At the r2SCAN level, GaV4N3 in P63/mmc shows a computed band gap of 0.00 eV.